crystal	space group	case	theory	remark	surface energy σ [J m⁻²]
AgCd2GaS4	I-42m	(100)-oriented surface, t_film = 14.4 Å	PET-OMAD-S (machine-learned potential)	-	0.65
NbV5	P-3m1	(10-10)-oriented surface, t_film = 7.4 Å	r2SCAN meta-GGA	-	2.77
CuGeAsS	R3m	(11-20)-oriented surface, t_film = 5.7 Å	SevenNet-0 (machine-learned potential)	-	0.34
ScFeSi	P4/nmm	(100)-oriented surface, t_film = 5.8 Å	PET-OMat-S (machine-learned potential)	-	1.91
SrCu2Se2	P-3m1	(10-11)-oriented surface, t_film = 9.5 Å	DFT (PBEsol)	-	0.25
Zr2TiGa2	P4/mbm	(100)-oriented surface, t_film = 10.5 Å	HSE06 hybrid DFT	doubtful: it includes the strain energy of another functional's geometry	2.20
IrO2	P42/mnm	(100)-oriented surface, t_film = 4.5 Å	DFT-LDA	doubtful: it includes the strain energy of another functional's geometry	2.61
Ba2Sr6Ca	C2/m	(001) surface, 11.9 Å film	HSE06 hybrid DFT	doubtful: it includes the strain energy of another functional's geometry	0.38
Ba2SrSb2	P-3m1	(10-11)-oriented surface, t_film = 12.3 Å	HSE06 hybrid DFT	doubtful: it includes the strain energy of another functional's geometry	0.41
Mg2GeO4	Pbam	(110)-oriented surface, t_film = 8.9 Å	HSE06 hybrid DFT	-	1.79
SrCa5Zn4	P4/mmm	(110)-oriented surface, t_film = 10.4 Å	BEEF-vdW	doubtful: it includes the strain energy of another functional's geometry	0.58
θ-Al2Cu	-	(101)-oriented surface, t_film = 3.8 Å	DFT (PBEsol)	-	1.34